Compound  Symmetry  Functional  DOS within ~0.2 eV of EF [states/eV per atom]
Si4Ti2VZr  Pmmm, orthorhombic  WC  0.599